an isolated pair of neutral Sr and Au atoms, lowest electronic state found, head-on collision, by centre-of-mass energy by scalar-relativistic LDA (remark: not checked against measurements) → distance of closest approach at 1 eV 1.966 Å, distance of closest approach at 3 eV 1.875 Å, distance of closest approach at 10 eV 1.692 Å, distance of closest approach at 30 eV 1.466 Å, distance of closest approach at 100 eV 1.197 Å, distance of closest approach at 300 eV 0.959 Å
pair of neutral Na and Cu atoms in vacuum, lowest state found, head-on (180° c.m. scattering), c.m. energies by scalar-relativistic ωB97M-V (remark: not checked against measurements) → distance of closest approach at 1000 eV 0.4262 Å, distance of closest approach at 3000 eV 0.2813 Å
pair of neutral H and Sr atoms in vacuum, lowest state found, head-on (180° c.m. scattering), c.m. energies by scalar-relativistic Hartree-Fock (remark: not checked against measurements) → distance of closest approach at 1000 eV 0.1774 Å, distance of closest approach at 3000 eV 0.0933 Å
pair of neutral C and Fe atoms in vacuum, lowest state found, head-on (180° c.m. scattering), c.m. energies by scalar-relativistic r2SCAN (remark: not checked against measurements) → distance of closest approach at 1 eV 1.172 Å, distance of closest approach at 3 eV 1.127 Å, distance of closest approach at 10 eV 1.023 Å, distance of closest approach at 30 eV 0.876 Å, distance of closest approach at 100 eV 0.690 Å, distance of closest approach at 300 eV 0.520 Å
pair of neutral Be and P atoms in vacuum, lowest state found, head-on (180° c.m. scattering), c.m. energies by scalar-relativistic PBE0 (remark: not checked against measurements) → distance of closest approach at 1000 eV 0.2496 Å, distance of closest approach at 3000 eV 0.1324 Å
pair of neutral As and Pt atoms in vacuum, lowest state found, head-on (180° c.m. scattering), c.m. energies by scalar-relativistic LDA (remark: not checked against measurements; lacks spin-orbit coupling, which matters here) → distance of closest approach at 1 eV 1.681 Å, distance of closest approach at 3 eV 1.638 Å, distance of closest approach at 10 eV 1.530 Å, distance of closest approach at 30 eV 1.368 Å, distance of closest approach at 100 eV 1.142 Å
pair of neutral Cr and Zn atoms in vacuum, lowest state found, head-on (180° c.m. scattering), c.m. energies by scalar-relativistic LDA (remark: not checked against measurements) → distance of closest approach at 1 eV 1.928 Å, distance of closest approach at 3 eV 1.758 Å, distance of closest approach at 10 eV 1.501 Å, distance of closest approach at 30 eV 1.237 Å, distance of closest approach at 100 eV 0.966 Å, distance of closest approach at 300 eV 0.733 Å
pair of neutral Te and W atoms in vacuum, lowest state found, head-on (180° c.m. scattering), c.m. energies by scalar-relativistic Hartree-Fock (remark: not checked against measurements; lacks spin-orbit coupling, which matters here) → distance of closest approach at 1 eV 2.165 Å, distance of closest approach at 3 eV 2.043 Å, distance of closest approach at 10 eV 1.833 Å, distance of closest approach at 30 eV 1.586 Å, distance of closest approach at 100 eV 1.279 Å, distance of closest approach at 300 eV 1.006 Å
an isolated pair of neutral Ne and Sc atoms, lowest electronic state found, head-on collision, by centre-of-mass energy by scalar-relativistic LDA (remark: not checked against measurements) → distance of closest approach at 1 eV 1.807 Å, distance of closest approach at 3 eV 1.590 Å, distance of closest approach at 10 eV 1.346 Å, distance of closest approach at 30 eV 1.102 Å, distance of closest approach at 100 eV 0.805 Å, distance of closest approach at 300 eV 0.588 Å
pair of neutral Cu and Hg atoms in vacuum, lowest state found, head-on (180° c.m. scattering), c.m. energies by scalar-relativistic PBE0 (remark: not checked against measurements) → distance of closest approach at 1000 eV 0.666 Å, distance of closest approach at 3000 eV 0.4903 Å
pair of neutral Mg and Mo atoms in vacuum, lowest state found, head-on (180° c.m. scattering), c.m. energies by scalar-relativistic CCSD(T) (remark: not checked against measurements) → distance of closest approach at 1 eV 2.208 Å, distance of closest approach at 30 eV 1.293 Å, distance of closest approach at 100 eV 0.993 Å, distance of closest approach at 1000 eV 0.501 Å, distance of closest approach at 3000 eV 0.3299 Å
pair of neutral Sr and Hg atoms in vacuum, lowest state found, head-on (180° c.m. scattering), c.m. energies by scalar-relativistic CCSD(T) (remark: not checked against measurements) → distance of closest approach at 1 eV 2.698 Å, distance of closest approach at 3 eV 2.337 Å, distance of closest approach at 10 eV 1.910 Å, distance of closest approach at 30 eV 1.558 Å, distance of closest approach at 100 eV 1.231 Å, distance of closest approach at 300 eV 0.973 Å
pair of neutral Be and Te atoms in vacuum, lowest state found, head-on (180° c.m. scattering), c.m. energies by scalar-relativistic ωB97M-V (remark: not checked against measurements) → distance of closest approach at 1 eV 1.624 Å, distance of closest approach at 3 eV 1.534 Å, distance of closest approach at 10 eV 1.351 Å, distance of closest approach at 30 eV 1.102 Å, distance of closest approach at 100 eV 0.811 Å, distance of closest approach at 300 eV 0.589 Å
pair of neutral He and Ga atoms in vacuum, lowest state found, head-on (180° c.m. scattering), c.m. energies by scalar-relativistic MP2 (remark: not checked against measurements) → distance of closest approach at 1 eV 1.744 Å, distance of closest approach at 3 eV 1.388 Å, distance of closest approach at 10 eV 1.062 Å, distance of closest approach at 30 eV 0.816 Å, distance of closest approach at 100 eV 0.569 Å, distance of closest approach at 300 eV 0.3749 Å
pair of neutral S and Bi atoms in vacuum, lowest state found, head-on (180° c.m. scattering), c.m. energies by scalar-relativistic CCSD(T) (remark: not checked against measurements) → distance of closest approach at 300 eV 0.864 Å, distance of closest approach at 1000 eV 0.619 Å, distance of closest approach at 3000 eV 0.4304 Å
pair of neutral Na and Sr atoms in vacuum, lowest state found, head-on (180° c.m. scattering), c.m. energies by scalar-relativistic LDA (remark: not checked against measurements) → distance of closest approach at 1 eV 2.511 Å, distance of closest approach at 3 eV 2.062 Å, distance of closest approach at 10 eV 1.615 Å, distance of closest approach at 30 eV 1.288 Å, distance of closest approach at 100 eV 0.945 Å, distance of closest approach at 300 eV 0.698 Å